Simulation summary

PbBa<sub>2</sub>Te<sub>3</sub> (space group Immm) was studied in r²SCAN with spin–orbit coupling, where its energy separation of the spin-split valence bands equals 0.00 meV, its spin-splitting parameter α of the valence band equals 0.00 eV Å, its magnitude of the conduction-band spin splitting equals 0.00 meV and its spin-splitting strength α in the conduction band equals 0.00 eV Å. Within HSE06, HgSeHI (space group R3m) is found to have a calculated E<sub>g</sub>^dir of 0.58 eV, a calculated energy gap including spin-orbit interaction of 0.28 eV and a calculated E<sub>g</sub>^dir (with SOC) of 0.28 eV.